Calculated properties

## hexagonal IrSi2 in P-62m, lattice parameters set to IrGa2 values
HSE06 results
density of states within about 0.2 eV of the Fermi level: 0.495 states/eV per atom

## yuanjiangite (SnAu), +1% [11-20] uniaxial strain
LDA (VWN) results
theoretical band gap: 0.00 eV
measured: unstrained SnAu (B8_1, P63/mmc): band gap 0 eV (a metal, no gap)

## tetragonal InKH2F4 in I422
HSE06 results
volume: 15.0 Å³/atom

## cubic AuCu4Hf in F-43m
BLYP results
formation energy: -0.23 eV/atom